When the gas-phase reaction TiMe3 → TiMe2 + Me is calculated with PBE0-D3(BJ), the ΔH_diss(298 K) of the bond is 260.8 kJ mol⁻¹ and the ΔS_rxn at 298 K and 1 bar is 141 J/(mol K).
When an O atom (bonded to 3 In and 1 Zn; to 2 In and 1 Zn without the defect; 3.75 Å from the defect) at an O vacancy holding one H (charge -1; as H on metal; the missing O was bonded to 1 Ga and 2 Zn; nearest metals Zn at 1.6 Å, Ga at 1.6 Å, Zn at 2.2 Å, Zn at 2.6 Å and In at 3.3 Å) in a-In–Ga–Zn–O with cation ratio In:Ga:Zn = 2:1:1 is calculated with LAK on r2SCAN geometries (remark: such values missed their lab check; a learned potential made the glass; the structure isn't a minimum in HSE06; it may ionize in a larger cell; metals trap two of the electrons, and in HSE06 such forms are almost never as stable as charge +1), the electric quadrupole coupling constant C_Q of the O-17 nucleus is -0.79 MHz.
When the reaction NiCp(NO)(g) + 2 SiH3CH3(g) → NiSi2(s) + CpH(g) + HCHO(g) + 3/2 H2(g) + CH3(g) + NH3(g) is calculated with r2SCAN+rVV10//rev-vdW-DF2 (remark: this method missed its lab check, putting depositions too far uphill), the electronic reaction energy ΔE_r is -0.62 eV, the thermodynamic driving force as ΔG of reaction at 200 °C, each gas at 1 bar is -2.13 eV, the thermodynamic driving force as ΔG of reaction at 300 °C, each gas at 1 bar is -2.44 eV and the thermodynamic driving force as ΔG of reaction at 400 °C, each gas at 1 bar is -2.75 eV.
When an unsupported 8-cation-layer Hf0.5Zr0.5O2 (-101) slab cleaved from the monoclinic P21/c phase (alternating planes of hafnium and zirconium, lateral lattice allowed to relax, areas as originally cut, pristine surfaces) is calculated with HSE06 on r2SCAN+rVV10 geometries (remark: this method missed its lab check; the k-mesh can miss a band edge), the ionization energy from the bulk VBM averaged over both surfaces is 7.51 eV.
We ran rev-vdW-DF2 on SiF2I adsorbed on Co/Si-terminated CoSi2(110) (remark: some starts fell apart, so it may be short-lived) and found that its nearest-neighbour Si_ads–Co_surf distance is 2.21 angstrom, its nearest-neighbour I_ads–Co_surf distance is 2.64 angstrom, its F-Si bond length of the adsorbed species is 1.61 angstrom and its Si-I bond length of the adsorbed species is 2.73 angstrom.
We ran LAK ΔSCF on r2SCAN geometries on a Ga atom (with a share of the trapped electrons; neighbours O at 1.86, 1.87 and 1.91 Å; nearest metal Zn at 2.70 Å; 1.61 Å from the defect) at an O vacancy (charge 0; the missing O was bonded to 2 Ga and 1 Zn; nearest metals Zn at 1.6 Å, Ga at 1.6 Å, Ga at 1.6 Å, Ga at 3.1 Å and Ga at 3.3 Å) in a-In–Ga–Zn–O with cation ratio In:Ga:Zn = 1:2:1 (remark: not checked against measurements; a learned potential made the glass) and found that its Ga 2p binding energy relative to the average for gallium in the defect-free film is 0.05 eV.
We ran r2SCAN meta-GGA on a Zn atom (bonded to 4 O; 3.43 Å from the defect) (the higher in shift of 2 such) at an O vacancy holding two H (charge 0; as two H on metals; the missing O was bonded to 3 In; nearest metals In at 2.0 Å, In at 2.3 Å, In at 2.8 Å, Zn at 3.5 Å and Zn at 3.6 Å) in amorphous In-Zn oxide (In:Zn = 1:5) (remark: not checked against measurements; a learned potential made the glass; with the core hole its sign may differ) and found that its Zn 1s binding energy shift in the initial-state approximation, relative to the Zn mean in the pristine film is 0.27 eV and its initial-state Zn 1s core-level binding energy shift relative to the same atom in the defect-free structure is -0.11 eV.
When aqueous-phase scission of the silicon–germanium bond in SiHF2-GeH3 (a molecular model for SiGe) by HF (3 additional explicit water molecules, 1 M etchant, associative mechanism) is calculated with ωB97M-V/C-PCM//B3LYP-D4 (remark: this method missed its lab check; the change with temperature is unreliable; ωB97M-V's barriers for Ge and SiGe are far above those from measured etch rates), the log10 of the per-bond transition state theory rate in s⁻¹ at 80 °C in 1 M etchant is 0.4.
We ran ωB97X-D3(BJ) on gaseous Al(SH)⁻ (doublet, anion of: (sulfanyl)aluminium) (remark: more diffuse functions might bind the anion more) and found that its ω_harm (mode 1 of 3, numbered by increasing wavenumber) is 364 cm⁻¹, its ω_harm (mode 2 of 3, numbered by increasing wavenumber) is 508 cm⁻¹ and its ω_harm (mode 3 of 3, numbered by increasing wavenumber) is 2718 cm⁻¹.
When the gas-phase dissociation SnMe2I → SnMe2 + I is calculated with CCSD(T)//ωB97X-D3(BJ) (remark: not checked against measurements), the bond dissociation energy (BDE) at 0 K is 1.75 eV.
We ran r2SCAN+rVV10 on the reaction MoCl5 → MoCl4* + Cl* at a full inhibitor layer of acetylacetone (enol) (bound by Hacac + OH* → C5H7O2* + H2O; 2.8 per nm²) on wurtzite CoO(0001) with 5.7 bridging OH per nm² (a model of cobalt's native oxide) (1.40 nm² cell) (remark: not checked against measurements; a higher saddle may lie on the way; from a constrained structure, not a true saddle; its electronic state is in doubt) and found that its transition-state energy relative to the separated reactants is -2.80 eV, its reaction barrier from the adsorbed state is 0.60 eV and its increase in TS energy caused by the inhibitor, relative to the uninhibited surface, each at its best site is 1.28 eV.
When O vacancy in amorphous In–Ga–Zn–O with a cation ratio In:Ga:Zn of 1:4:1 (E_F at CBM, ½O2 as reference state, 174-atom structure no. 5) is calculated with HSE06 hybrid DFT (remark: a learned potential made the glass; not checked against measurements), the ΔE_f(min) + ΔE_m(long-range) for charge state +2 is 4.08 eV.
We ran ωB97M-V//ωB97X-D3(BJ) on the gas-phase ion-pair formation e⁻ + HfI(NMe2)2 → Hf(NMe2)2⁺ + I⁻ + e⁻ (remark: not checked against measurements) and found that its E_th (thermochemical, 0 K) is 6.54 eV.
When Mo((CH3)3CN)2(N(CH3)2) adsorbed on Mo(111) is calculated with rev-vdW-DF2 (remark: this method missed its lab check), the formation energy (reference phases: Mo(s), CH4(g), NH3(g), H2(g)) is 3.44 eV.
We ran r2SCAN meta-GGA on Va_Ni-mediated Pt_Ni diffusion in B31 NiSi (path: the lowest for long-range travel along one line) (remark: a rival form or path lies close; not checked against measurements) and found that its minimum eigenvalue of ΔP_ij = P_ij(saddle) − ⟨P_ij(ground state)⟩, averaged over orientations, P being the elastic dipole tensor (positive for expansion) is 0.3 eV, its middle eigenvalue of ΔP = P_saddle − ⟨P_ground state⟩, with ⟨ ⟩ the average over orientations (positive for lattice expansion) is 3.5 eV and its largest eigenvalue of ΔP_ij = P_ij(saddle) − ⟨P_ij(ground state)⟩ averaged over orientations (positive for lattice expansion) is 6.6 eV.
When a single gas-phase pair of neutral Ge and Xe atoms (lowest state identified, atoms colliding head-on, vs. initial relative kinetic energy) is calculated with scalar-relativistic r2SCAN (remark: not checked against measurements), the turning-point distance for a collision energy of 1000 eV is 0.664 angstrom and the turning-point distance for a collision energy of 3000 eV is 0.4695 angstrom.